When the Cu_{Pt} defect (site 1 of 2) in Ba6Pt2PdAu (space group R3) (sublattice concentration 1/6) is calculated with MACE-MPA-0 (machine-learned potential), the energy of substitution is 1.7 eV.

When BaCaCuO3 (space group C2/m) is calculated with SevenNet-l3i5 (machine-learned potential), the formation energy from the elements is -2.0 eV/atom.

When the Br_{Se} defect in NaCl-type SnSe (sublattice concentration 1/16) is calculated with r2SCAN+rVV10 (remark: doubtful: the cells may differ in a second way, such as a distortion that only some of them made, so their differences needn't come from the stated change), the energy of substitution is 0.1 eV.

When a RhNi3(111) slab (space group Pm-3m) (8.2 Å thick) is calculated with PBEsol (remark: doubtful), the DOS near EF (about ±0.2 eV) is 1.748 states/eV per atom.

We ran r2SCAN+D3(BJ) on the Sr_{Ba} defect in BaCaZn (space group P4/mmm) (12.5% Sr substitution) and found that its DOS near EF (about ±0.4 eV) is 0.842 states/eV per atom.

When FrCuAs (space group C2/m) is calculated with r²SCAN, the volume per atom is 33 Å³/atom.

We ran PBEsol on Ir2Zn2B (space group P4/mbm) and found that its DOS near EF (about ±0.2 eV) is 0.394 states/eV per atom, its Hill shear modulus is 72.77 GPa, its VRH-averaged elastic modulus E is 196.5 GPa, its C11 is 335.6 GPa, its C12 is 251.4 GPa and its C13 is 128.9 GPa.

We ran r2SCAN+D3(BJ) on ordered Hf0.8Zr0.2S0.8Se1.2 (space group Cm) and found that its volume per atom is 24 Å³/atom.

We ran v2-sregTM on vanadium incorporated on the Ti sublattice in delta′-Ti2N (space group I4_1/amd) (25% V substitution) and found that its DOS near EF (about ±0.4 eV) is 0.559 states/eV per atom.

We ran BEEF-vdW on the Si_{Rh}[0] defect in TiRh2Si (space group I4/mmm) (32-site supercell) and found that its DOS near EF (about ±0.4 eV) is 0.552 states/eV per atom.

When the V_{Mo}[0] defect in Mo2C (space group Pnnm) (24-atom cell, Mo-rich growth conditions) is calculated with r²SCAN, the E_form is 2.6 eV.

We ran BEEF-vdW on the Sn_{V} defect in TiAl3-type VPt3 (sublattice concentration 1/9) (remark: doubtful: it includes the strain energy of another functional's geometry) and found that its energy of substitution is 0.7 eV.

We ran r²SCAN on a neutral Ni vacancy (11-fold site) in Pd3Ni3Ag2Sn4 (space group P2/m) (24-atom cell) and found that its DOS near EF (about ±0.4 eV) is 0.366 states/eV per atom.

When the (100) surface of Sc2PdZn6 (space group C2/m) (9.0 Å film) is calculated with HSE06, the calculated band gap Eg is 0.0 eV.

When Fe4CoB2Si (space group Fmmm) is calculated with optPBE-vdW, the DOS near EF (about ±0.4 eV) is 1.026 states/eV per atom, the spin polarization around the Fermi energy is -45.13 % and the max. atomic spin moment ms is 1.614 μB.

When the Ge_{C} defect (next to 3 Nb and 1 Si) in ZrNb2Si2C5 (space group P3m1) (sublattice concentration 1/20) is calculated with HSE06, the DOS near EF (about ±0.4 eV) is 0.193 states/eV per atom.

When ZnSnP2O8 (space group C2/m) is calculated with MACE-MPA-0 (machine-learned potential), the volume per atom is 13 Å³/atom.

We ran vdW-DF-cx on the Pt_{Li} defect in LiLa2FeO6 (space group R-3) (sublattice concentration 1/4) (remark: not the ground state; doubtful: the moment doesn't fit the electron count, so bands are partly filled on this k-mesh) and found that its net spin magnetisation per cell is 14.72 μB and its max. atomic spin moment ms is 3.064 μB.

When the Sb_{P}[0] defect in GaAl2PSb2 (space group Cm) (30-atom host supercell, chemical potentials taken from the elemental phases) is calculated with LDA (remark: doubtful: it includes the strain energy of another functional's geometry), the E_form is 0.5 eV.

When neutral antisite Au on the Te sublattice in LiLa₂AuO₂Te₂ (space group P4̄m2) (32-atom cell) is calculated with vdW-DF-cx (remark: doubtful), the net spin magnetisation per cell is 0.326 μB and the max. atomic spin moment ms is 0.027 μB.

When FePtMn6 (space group P-6m2) is calculated with PET-OMat-S (machine-learned potential), the C44 is 105.2 GPa, the ω_max(Γ) of the simulation cell is 277.4 cm-1, the Poisson's ratio νH in the Hill approximation is 0.064, the longitudinal wave speed cL in a polycrystal is 4.732 km/s, the speed of sound (shear waves, polycrystal) is 3.229 km/s and the elastic Debye temperature θD is 464.6 K.

When ordered Al0.5Ga0.5P0.25As0.5Sb0.25 (space group P1) is calculated with PBEsol, the CBM effective mass is 0.12 m₀.

When Mn2Rh6B (space group Fm-3m) is calculated with HSE06, the DOS near EF (about ±0.2 eV) is 0.554 states/eV per atom, the spin polarization around the Fermi energy is -16.81 % and the max. atomic spin moment ms is 4.397 μB.

We ran GW (G0W0@r2SCAN) on the Ga_{Tl} defect in LiTlSe2 (space group I-42d) (sublattice concentration 1/8) and found that its calculated maximum gap around the Fermi energy is 1.912 eV and its calculated energy gap between occupied and unoccupied states is 1.912 eV.